* Si-I, Ta in an interstitial position, M_tot = 2 μ_B at q = +1, M_tot = 1 μ_B at q = 0: HISS (remark: the spin is unsure; this method missed its lab check) trap level Et − Ev (0/+) 0.88 eV, trap depth Ec − Et (0/+) 0.54 eV [experiment: Si (Fd-3m): defect level below the conduction band = 0.58 eV (for Ta, donor, probably interstitial)]
* baddeleyite-type HfO2, complex formed by H in an interstitial position and C incorporated on the O sublattice, 3-coordinate O site, mean O–Hf bond length 2.08 Å, spin-only moments 0 μB (charge +1) and 1 μB (charge 0): HSE06 (remark: it has rearranged away from the named sites; one charge is never the lowest (negative U)) trap level Et − Ev (0/+) 3.16 eV, trap depth Ec − Et (0/+) 2.56 eV
* a-In-Ga-O (In:Ga = 2:1) containing an O_i defect, O_a–O_b peroxo species when q = 0, r(O_a–In) = 2.14, 2.15 Å, r(O_b–In) = 2.27, 2.28, 2.63 Å: HSE06 (relaxed in HSE06) (remark: a learned potential made the glass; not checked against measurements, and a related check on crystals missed; one site in one model; includes a lasting rearrangement of the glass) trap level Et − Ev (2-/0) 1.80 eV
* 3C-GaP, native Ga interstitial, ground-state configuration in each charge state: r2SCAN (remark: one charge would lose its carrier to a band; not checked against measurements) trap level Et − Ev (2+/3+) -0.07 eV, shift per unit pressure of the (+3/+2) defect level measured from the valence band edge, ET − EV -14 meV/GPa, pressure dependence of the (+3/+2) level depth below EC, d(EC − ET)/dP -5 meV/GPa
* scandium aluminum nitride (ScAl7N8) (No. 8), O incorporated on the N sublattice, ordered alloy, 2a site coordinated by 3 Al and 1 Sc at an average distance of 1.92 Å: HSE06 (remark: a lower state may be missing; a charge may not be stable; the host's gap may be too narrow; this method missed its lab check) trap level Et − Ev (0/+) 4.79 eV, trap depth Ec − Et (0/+) 0.59 eV, trap level Et − Ev (-/0) 5.02 eV, trap depth Ec − Et (-/0) 0.36 eV
* In-substituted h-BN monolayer with an adjacent V_N, In on the B sublattice, free-standing: r²SCAN+rVV10+SOC (remark: such values missed their lab check) trap level Et − Ev (0/+) 1.05 eV, (+1/0) transition level referenced to vacuum -4.99 eV, trap level Et − Ev (-/0) 2.95 eV, (0/-1) transition level referenced to vacuum -3.09 eV
* Zr on N's site in free-standing monolayer ZrNCl (β): r²SCAN+rVV10 (remark: a shallow level, mostly set by the cell's size; depends on the cell's size; the same atoms are lower as another defect; such values missed their lab check) trap level Et − Ev (0/+) 1.88 eV, trap depth Ec − Et (0/+) 0.31 eV, (+1/0) transition level referenced to vacuum -5.07 eV
* rhombohedral YOF (No. 166), In incorporated on the Y sublattice: HSE06 (remark: the host's gap may be too narrow) trap level Et − Ev (2-/0) 4.96 eV, trap depth Ec − Et (2-/0) 1.67 eV